First-principles data

crystal; space group; functional; computed minimum direct band gap [eV]; computed energy gap including spin-orbit interaction [eV]
Cu₃LaS₃; P-31m; HSE06 hybrid DFT; 2.36; 2.03